CuBO2 (R-3m) by HSE06, of the electrons alone, at long wavelengths -> optical birefringence 0.385, optical index n 2.555